Calculations on Ba4GeSb4 (space group #137) with r2SCAN+rVV10 yield an energy above hull (E_hull) of 31 meV atom⁻¹, a cohesive energy E_c of 3.74 eV per atom, a density ρ of 5.19 g/cm3 and a formation energy E_f calculated with spin–orbit coupling (SOC) of -1.062 eV per atom.
With r2SCAN, we obtain for the Ba-Pd-Ga-Sn compound BaPd2GaSn (space group #129) a Bader partial charge averaged over Ba sites of 1.27 e, a Bader partial charge averaged over Pd sites of -0.82 e, a Bader partial charge averaged over Ga sites of 0.21 e and a Bader partial charge averaged over Sn sites of 0.17 e.
With r2SCAN, we obtain for Rh2PdGa2 (space group P4/mbm) a D(E_F) of 0.39 per eV per atom.
Calculations on the Ca-Pt-Ga-Al compound CaPtGaAl2 (space group #107) with r2SCAN yield a density of states at the Fermi energy including spin-orbit interaction of 0.36 per eV per atom.
Calculations on TlMnF4·H2O (space group #15) with r2SCAN+U yield a thallium electric field gradient (V_zz) of 4.27 ×10²¹ V/m², an asymmetry parameter of the electric field gradient at Tl of 0.97, an oxygen electric field gradient (V_zz) of -12.9 ×10²¹ V/m², an asymmetry parameter of the electric field gradient at O of 0.78, an unsigned quadrupole coupling constant (QCC) of O of 8.00 MHz and a maximum oxygen nuclear quadrupole resonance (NQR) frequency of 2.19 MHz.
With r2SCAN, we obtain for sodium molybdenum selenide (NaMo3Se3) (space group #176) an unsigned quadrupole coupling constant (QCC) of Mo of 3.47 MHz, a maximum molybdenum nuclear quadrupole resonance (NQR) frequency of 0.945 MHz, a selenium electric field gradient (V_zz) of -9.09 ×10²¹ V/m² and an asymmetry parameter of the electric field gradient at Se of 0.49.
With r2SCAN with spin–orbit coupling, we obtain for barium aluminum bromide (BaAl2Br8) (space group #13) a SOC-induced valence-band spin splitting of 0.00 meV, a spin-splitting parameter α of the valence band of 0.00 eV Å, a conduction-band spin splitting of 0.00 meV and a conduction-band spin-splitting constant α of 0.00 eV Å.
Calculations on PtTeIBr (space group #11) with r2SCAN+rVV10 shifted to the HSE06 gap yield a n(589 nm) at 3° from the a axis of 4.53, an index of refraction for b-polarized light (589 nm) of 5.41 and a 589 nm index of refraction with vibration direction nearly normal to (001) of 5.64.
Calculations on yttrium gold telluride (Y4AuTe3) (space group #65) with r2SCAN+rVV10 yield a D(E_F) of 0.62 per eV per atom.
With r2SCAN, we obtain for potassium copper hafnium fluoride (KCuHfF7) (space group #63) a size of the spin moment per copper atom with spin-orbit interaction included of 0.75 μ_B.
With r2SCAN, we obtain for the Mg-Pt-Al compound Mg3Pt3Al (space group #65) a real dielectric function ε_1(633 nm) of -9.6 and an imaginary part of the dielectric function at 633 nm of 10.
With r2SCAN, we obtain for palladium ruthenium fluoride (PdRuF6) (space group #163) an average electron effective mass of 7.50 m0.